At the DFT-r2SCAN level, LaAg2F6 in C2/m, monoclinic shows a net magnetization of 0.087 T and a spin polarisation at the Fermi level of -100 %.